Computed values

- C6H2F2N2O [P212121, #19]: r2SCAN+D3(BJ) (remark: doubtful) lattice constant a 3.659 Å, lattice constant c 23.31 Å, mean distance from the F site to its first shell of neighbours 1.334 Å